We ran PBEsol on HSE06 geometries on Mg at the Si position (Mg_Si) in β-carborundum (3C polytype, charge 0, spin 1, about C3v symmetry, nucleus: C with 4 Si at 1.88 to 1.89 Å, 2.92 Å from the atom with the most spin, mean of 3 alike) and found that its carbon-13 contact hyperfine coupling is 2.84 MHz, its dipolar ¹³C hyperfine coupling constant T (A∥ = a_iso + 2T) is 2.16 MHz and its spin-up minus spin-down electron count in the atom's Voronoi cell is 0.039 electrons. When a defect pair of N at a substitutional site and Si at a substitutional site (N_C–Si_C) in C (carbon) (space group Fd-3m) (charge 0, spin 1/2, about Cs symmetry, nucleus: C with 4 C at 1.49 to 1.55 Å, 1.49 Å from the atom with the most spin) is calculated with DFT-HSE06, the carbon-13 contact hyperfine coupling is -18.3 MHz, the dipolar ¹³C hyperfine coupling constant T (A∥ = a_iso + 2T) is 0.80 MHz, the spin-up minus spin-down electron count in the atom's Voronoi cell is -0.006 electrons, the s contribution to the site's PAW-sphere spin magnetisation is -0.003 electrons and the spin-up minus spin-down p occupation in the atom's PAW sphere is -0.016 electrons.